Simulation summary

| Compound | Case | Theory | Remark | e²Qq/h of ¹¹⁵In [MHz] | net unpaired spin inside the atomic Voronoi polyhedron [electrons] |
|---|---|---|---|---|---|
| cubic indium oxide | Zr–vacancy complex (ZrIn–VIn), charge -1, spin 1/2, on the In site with 6 O at a mean 2.18 Å and the In site with 6 O at a mean 2.19 Å, about C1 symmetry, nucleus: In with 6 O at 2.14 to 2.20 Å, 4.51 Å from the atom with the most spin | PBEsol on HSE06 geometries | this charge is never the stable one | 143 | 0.001 |